- alpha-arsenic(III) telluride in C2/m, No. 12: rev-vdW-DF2 E_f -0.01 eV per atom; vs measured: formation enthalpy = -37.656 kJ/mol (298.15 K)